DFT results

Within r2SCAN molecular dynamics, one impact of a neutral 15 eV Ar atom on isolated graphene monolayer (incidence along the surface normal, impact parameters of 1.10 Å and 1.11 Å with respect to two first-layer C atoms, surface temperature 0 K, depth counted downward from the top host atom) (remark: one trajectory, not a mean) is found to have an instantaneous depth of the bombarding particle 1.3 fs into the trajectory of -3.24 Å, an instantaneous depth of the bombarding particle 9 fs into the trajectory of -2.59 Å, an instantaneous depth of the bombarding particle 16.9 fs into the trajectory of -1.95 Å, an instantaneous depth of the bombarding particle 27.2 fs into the trajectory of -1.34 Å, an instantaneous depth of the bombarding particle 29.7 fs into the trajectory of -1.27 Å and an instantaneous depth of the bombarding particle 63.5 fs into the trajectory of -1.73 Å.
One impact of a neutral 25 eV Xe atom on rearranged form of amorphous SiO2 with F (incident along the normal, aimed at a point 0.1 Å from the highest Si atom, on a line that passes 0.89 Å from F 0.8 Å above the top and 0.10 Å from Si 0.4 Å below the top, slab at 0 K, depths below the host's highest atom, negative above it) was studied in r2SCAN molecular dynamics (remark: one trajectory, not a mean; a learned potential made the glass), where its instantaneous depth of the bombarding particle 101.4 fs into the trajectory equals -0.54 Å, its instantaneous depth of the bombarding particle 184 fs into the trajectory equals -0.10 Å, its instantaneous depth of the bombarding particle 267.2 fs into the trajectory equals -0.15 Å, its instantaneous depth of the bombarding particle 392.2 fs into the trajectory equals -1.12 Å and its instantaneous depth of the bombarding particle 472.9 fs into the trajectory equals -1.81 Å.
One impact of a neutral 25 eV Ar atom on free monolayer of h-BN (incident along the normal, aimed at a point 0.1 Å from the highest B atom, on a line that passes 0.10 Å from B at the top and 1.38 Å from N at the top, slab at 0 K, depths below the host's highest atom, negative above it) was studied in r2SCAN molecular dynamics (remark: one trajectory, not a mean), where its instantaneous depth of the bombarding particle 1.2 fs into the trajectory equals -3.47 Å, its instantaneous depth of the bombarding particle 7.1 fs into the trajectory equals -2.82 Å, its instantaneous depth of the bombarding particle 13 fs into the trajectory equals -2.18 Å, its instantaneous depth of the bombarding particle 19.1 fs into the trajectory equals -1.56 Å, its instantaneous depth of the bombarding particle 24.4 fs into the trajectory equals -1.16 Å and its instantaneous depth of the bombarding particle 32.8 fs into the trajectory equals -0.90 Å.
Within r2SCAN molecular dynamics, one impact of a neutral 25 eV H atom on amorphous InGaZnO₄ with no surface termination (normal incidence, impact line 0.86 Å from an O atom 2.0 Å below the top and 1.02 Å from a Zn atom 2.0 Å below the top, slab at 0 K, at peak force on the projectile) (remark: the slab is thin for this impact; one trajectory, not a mean; a learned potential made the glass) is found to have a height of the topmost host atom minus that of the projectile of 1.65 Å.